First-principles data

1. gas-phase DEA reaction C2HF5 + e⁻ → CF3CHF⁻ + F, parent molecule: pentafluoroethane: CCSD(T)//ωB97X-D3(BJ) (remark: not checked against measurements) thermodynamic threshold (T = 0 K) 3.56 eV
2. Ir(111) with a quarter monolayer of O adsorbed at fcc hollows in a (2×2) pattern, Cl atom (bonded to Mo, and to Ir of the surface; one of 2 alike) of intact adsorbed MoO2Cl2, coverage 0.98 per nm²: r²SCAN ΔSCF on r²SCAN+rVV10 geometries (remark: not checked against measurements; a bond of the surface opens) BE(Cl 2p3/2) + Φ(adsorbate-free surface) − BE(Cl 2p3/2, Cl bonded to Mo in MoO2Cl2 gas) -2.53 eV, Cl 2p3/2 BE shift, initial-state part (adsorbate-free surface WF added, reference: Cl bonded to Mo in gas-phase MoO2Cl2) 0.13 eV, final-state relaxation contribution to the Cl 2p3/2 chemical shift from chlorine bonded to molybdenum in the free MoO2Cl2 molecule, vacuum-referenced by adding the adsorbate-free surface's work function -2.66 eV
3. Ti (space group P63/mmc), point defect Cu_Ti: RPBE on r²SCAN geometries (remark: not checked against measurements) dissolution energy of Cu, referenced to bulk Cu 0.14 eV
4. bare C54-TiSi2(001), reaction Ru(tmm)(CO)3 → Ru(CO)3* + tmm* (Ru(tmm)(CO)3 = tricarbonyl(trimethylenemethane)ruthenium) at a full inhibitor layer of butanethiol (bound by BuSH → C4H9S* + H*; 5.1 per nm²), less one molecule per cell,, 1.57 nm² cell, gas at 10 Pa: transition-state theory on r²SCAN+rVV10 (remark: not checked against measurements; from a constrained structure, not a true saddle; the final products' energy is unknown; the slab has a lower form; with estimated vibrations) log10 of the net rate per site in s⁻¹ at 150 °C, ignoring competing reactions -41.7, log10 of the net rate per site in s⁻¹ at 250 °C, ignoring competing reactions -34.2, log10 of the net rate per site in s⁻¹ at 350 °C, ignoring competing reactions -29.0
5. a-GaZnO (Ga:Zn = 1:1), O atom (neighbours Zn at 1.95 Å (which has 4 O), Ga at 1.97 Å (4 O), Zn at 2.00 Å (4 O), Ga at 2.01 Å (4 O); 2.06 Å from the defect) at an O vacancy (charge +2; the missing O was bonded to 1 Ga and 2 Zn; nearest metals Ga at 1.8 Å, Zn at 2.1 Å, Zn at 2.2 Å, Ga at 3.2 Å and Zn at 3.5 Å): HSE06 ΔSCF on r²SCAN geometries (remark: not checked against measurements; a learned potential made the glass; without the cell's charged background, about 0.2 eV higher per unit of positive charge) ΔBE(O 1s) relative to the O mean in the defect-free film 1.43 eV
6. the gas-phase dissociative ionization e⁻ + BaF2 → BaF + F⁺ + 2 e⁻: PBE0-D3(BJ)//ωB97X-D3(BJ) (remark: not checked against measurements) thermodynamic threshold (T = 0 K) 23.33 eV
7. amorphous Si3N4, one H2 molecule, at one cell's bottleneck, in a ring of 4 Si and 4 N atoms, centred 1.65 Å from the nearest atom of the undisturbed glass, closest contact H to N 1.89 Å: r²SCAN+rVV10 (remark: a learned potential made the glass; for the intact gas, which may also react with the glass) distance covered in the barrier-crossing hop 4.2 Å, net displacement of the most displaced host atom in the barrier-crossing event 0.2 Å, ΔE‡ for that one hop from the shallower to the deeper site (coarser settings) 0.48 eV, single-hop migration barrier from the deeper site (coarser settings) 2.53 eV
8. interstitial H near the interface of amorphous HfO2 on amorphous SiO2, 0.4 Å into the amorphous SiO2 from interface 2, bonded to 1 O at charge +1, bonded to 1 Si at charge -1: HSE06 (remark: one site in one model; a metastable level; the H stays a proton, with its electrons on the stack's own atoms; this method missed its lab check) (+1/0) charge transition level above the VBM of amorphous HfO2 5.10 eV, thermodynamic transition level (+1/0), energy below the conduction band minimum of amorphous HfO2 0.46 eV, (+1/0) charge transition level above the VBM of amorphous SiO2 5.56 eV, thermodynamic transition level (+1/0), energy below the conduction band minimum of amorphous SiO2 1.91 eV
9. gas-phase ion-pair formation e⁻ + Ru(Me-amd)(CO) → Ru(CO)⁺ + Me-amd⁻ + e⁻, Me-amd: N,N'-dimethylacetamidinato: B2GP-PLYP-D3(BJ)//ωB97X-D3(BJ) (remark: not checked against measurements) thermodynamic threshold (T = 0 K) 9.54 eV
10. gas-phase reaction Rh(Me-amd)(CO)2 → Rh(Me-amd)(CO) + CO, Me-amd: N,N'-dimethylacetamidinate: a collision-limit estimate on PBE0-D3(BJ) with Lindemann falloff (remark: not checked against measurements) log10 of the upper-bound rate coefficient in s⁻¹ (300 °C, 100 Pa N2 buffer gas) -2.4
11. N at the Σ3 (112)[1-10] symmetric tilt grain boundary in fcc Cu, interstitial, 6.39 solute atoms per nm²: PBEsol + Landauer transport (remark: the same calculation in r2SCAN missed its lab check on pure metals' clean boundaries; the solute changed the boundary's structure; may not be converged) ΔγGB (specific resistance change from the clean GB) 0.7 fΩ m², RA 0.804 fΩ m², electron reflection coefficient R (mean) 47.6 %, Landauer–Büttiker conductance per unit area 0.5919 ×10¹⁵ S/m²
12. ligand redistribution MoO2Br2(g) + SiH2Cl2(g) → MoO2BrCl(g) + SiH2BrCl(g): transition-state theory with Eckart tunneling on PW6B95-D3(BJ)//ωB97X-D3(BJ) (remark: not checked against measurements) base-10 logarithm of the limiting high-pressure rate constant k∞ in cm³ molecule⁻¹ s⁻¹ at 100 °C -29.4, base-10 logarithm of the limiting high-pressure rate constant k∞ in cm³ molecule⁻¹ s⁻¹ at 200 °C -26.4, base-10 logarithm of the limiting high-pressure rate constant k∞ in cm³ molecule⁻¹ s⁻¹ at 300 °C -24.4, base-10 logarithm of the limiting high-pressure rate constant k∞ in cm³ molecule⁻¹ s⁻¹ at 400 °C -22.9
13. interstitial H in amorphous In-Ga oxide (In:Ga = 2:1), mean over sites, Fermi level at the conduction band minimum, against ½H2: HSE06 (remark: a learned potential made the glass; not checked against measurements; some of its traps are shallow in r2SCAN, and may ionise in a larger cell) E^f (q = -1) 1.03 eV
14. CHNH* decomposition to CH* and NH* over the N-terminated (10-11) facet of epsilon-TaN: rev-vdW-DF2 (remark: not checked against measurements) reaction energy relative to isolated adsorbed species, without coadsorbate interactions -0.80 eV
15. second transition state in the aqueous cleavage of the Si-O bond of Si(CH3)3-OSiH3 (a cluster model of a low-k organosilicate) by F⁻, 3 further explicit waters, etchant at 1 mol/L, associative path; at this point: Si-O breaks: ωB97M-V/SMD//B3LYP-D4 Wiberg bond index (WBI) for the Si-O bond to the departing group 0.23, charge of the central Si in Knizia's intrinsic atomic orbital scheme 1.58 e, intrinsic atomic orbital (IAO) charge of the departing oxygen -1.02 e
16. cubic BAs (space group F-43m), point defect H_As, in the growth that favours it most, with chemical potentials relative to the elements of -0.71 eV for H and 0 eV for As: r²SCAN with HSE06 band edges (remark: a lower state may be missing; not checked against measurements) formation energy in the 0 charge state with the Fermi level at the valence band maximum 5.16 eV, defect formation enthalpy with the Fermi energy at midgap 5.16 eV
17. wz-AlN with a cation-site Gd concentration of 33.3%, (0001) film at +3% biaxial strain, one quasi-random Al32Gd16N48 cell, single domain: r²SCAN+rVV10 electronic (clamped-ion) part of the piezoelectric coefficient e33 -0.42 C/m², e33 (internal-strain contribution) 2.70 C/m², clamped-ion elastic stiffness constant c33 337 GPa
18. the gas-phase ion-pair formation e⁻ + SnF2(NH2)2 → SnF2(NH2)⁻ + NH2⁺ + e⁻: ωB97M-V//ωB97X-D3(BJ) (remark: not checked against measurements) thermodynamic threshold (T = 0 K) 10.96 eV
19. TiCr2 (space group Fd-3m), r2SCAN structure: PBEsol + Boltzmann transport with a constant mean free path (remark: the same calculation in r2SCAN missed its lab check; the mean Hall coefficient's sign depends on the scattering that is assumed) weak-field ordinary Hall coefficient at 295 K -0.899 ×10⁻¹⁰ m³/C
20. 4H-SiC, point defect Ru_C, 4H polytype, quasi-cubic (k) C site, neutral, 1e20 defects/cm³, averaged over directions: PBEsol (partly with r²SCAN force constants) + T-matrix and Boltzmann transport (remark: the same calculation in r2SCAN missed its lab check; from a small supercell, whose images affect the defect strongly) κph at T = 200 K 192 W m⁻¹ K⁻¹, κph at T = 400 K 116 W m⁻¹ K⁻¹, κph at T = 600 K 85.8 W m⁻¹ K⁻¹
21. W adatom defect in free-standing monolayer WSi2N4: r²SCAN+rVV10 (remark: such values missed their lab check) trap level Et − Ev (+/0) 0.72 eV, trap depth Ec − Et (+/0) 1.52 eV, (+1/0) transition level referenced to vacuum -4.49 eV, trap level Et − Ev (0/-) 1.82 eV, trap depth Ec − Et (0/-) 0.42 eV, (0/-1) transition level referenced to vacuum -3.40 eV
22. Al substituting for Ni at the asymmetric 52.2° grain boundary (3 -4 0)/(2 -11 10) (Σ75) in CsCl-type NiAl, lowest arrangement found, 6.5 antisite atoms per nm²: RPBE (remark: not checked against measurements; may depend on the cell's size) mean energy change per antisite atom on segregation from a substitutional site in bulk NiAl (negative if bound) -1.06 eV
23. Pd single atom on free-standing 1H-phase MoS2 monolayer with one Nb dopant occupying one Mo site, at the transition state for passing through: r²SCAN+rVV10 nearest-neighbor Pd–Nb distance 3.01 Å, distortion energy of the sheet 6.56 eV
24. the gas-phase dissociation RuH2(PF3)3 → RuH(PF3)3 + H: ωB97M-V//ωB97X-D3(BJ) (remark: not checked against measurements) bond dissociation energy (BDE) at 0 K 3.12 eV
25. InGaZnO4 (space group P2/m), (O_i + H_i) complex, with its cations ordered, net spin 1 μB at charge +2 and 0 μB at charge +1, in a metastable form at charge +1: DD-r²SCAN + one-dimensional multiphonon theory with HSE06 coupling (remark: the pair isn't bound at some charges; one vibration describes it poorly; other routes probably dominate; such values missed their lab check badly, and real capture can be far faster) σn (direct multiphonon, 300 K, q = +2) 3.6e-23 cm²
26. a-HfO2 (6.7 OH/nm²), isopropoxodimethylaluminium adsorbed, 1.19 nm² cell: transition-state theory on optB88-vdW//r²SCAN+rVV10 (remark: not checked against measurements; includes a rearrangement of the surface; one patch of a glass that a learned potential made) Arrhenius E_des for intact molecular desorption at 250 °C 2.54 eV, decadic logarithm of the molecular desorption rate constant in s⁻¹ at 150 °C -9.5, decadic logarithm of the molecular desorption rate constant in s⁻¹ at 250 °C -3.6, decadic logarithm of the molecular desorption rate constant in s⁻¹ at 350 °C 0.3, decadic logarithm of the molecular desorption rate constant in s⁻¹ at 450 °C 3.1
27. NbB2 (space group P6/mmm): RPBE on r²SCAN geometries ΔEf -0.71 eV per atom [measured: formation enthalpy -59 kcal/mol (298 K)]
28. reaction Co(acac)* + H* → Co* + Hacac* on Co/Si-terminated CoSi(100), Hacac: acetylacetone (enol), acac: acetylacetonate: harmonic transition-state theory on r²SCAN+rVV10//rev-vdW-DF2 (remark: the same calculation in rev-vdW-DF2 missed its lab check on barriers; the energy of spin polarization is rev-vdW-DF2's; may be too high, as its change with spin is borrowed; the saddle is only one stage's, and another may be higher; DFT didn't follow the whole path; the slab's lower magnetic state isn't used) 200 °C forward rate constant per site at unit coverages, log10(k/s⁻¹) -9.6, 300 °C forward rate constant per site at unit coverages, log10(k/s⁻¹) -5.7, 400 °C forward rate constant per site at unit coverages, log10(k/s⁻¹) -3.0, log10 of the backward rate constant in site⁻¹ s⁻¹ at 300 °C and unit coverages 3.9
29. GaP, point defect Au_Ga, net spin 3 μB at charge +1 and 2 μB at charge 0: r2SCAN (remark: the spin is unsure; one charge would lose its carrier to a band; this method missed its lab check) trap level Et − Ev (+/0) -0.03 eV, trap depth Ec − Et (+/0) 1.88 eV
30. AlN(0001), with NH2 on three in four of the top Al atoms and NH3 on the rest, carrying the product of Mo(CO)6 → Mo(CO)5* + CO, reaction Mo(CO)5* + H2 → Mo(CO)5(H2) (which leaves the surface), 1.00 nm² cell: r²SCAN+rVV10 (remark: the polar slab has an unscreened field) dTS(Mo–H) of the bond formed in the reaction 2.99 Å, dTS(Mo–N) of the bond cleaved in the reaction 3.64 Å, lower limit of the transition-state imaginary frequency 86 cm⁻¹, zero-point energy correction to the transition-state energy relative to the separated reactants 0.06 eV
31. V_Se + V_Se (adjacent, same plane) in freestanding 1L MoSe2 (2H phase): r²SCAN+rVV10 (remark: not checked against measurements) binding energy (positive = bound) for neutral defects 0.11 eV
32. a Si dangling bond (backed by three Si) near the interface of HfO2 on Si(001), 0.7 Å into the Si from interface 2, the lower (001) face of Si against HfO2: HSE06 (remark: one site in one model; one charge is only metastable; this method failed its lab check; includes rebonding) vertical trap level ET − EV(Si) for charge +1 → 0 0.43 eV, relaxation energy after the vertical transition from charge +1 to 0 0.54 eV, mass-weighted displacement ΔQ between charge states +1 and 0 9.7 amu^½ Å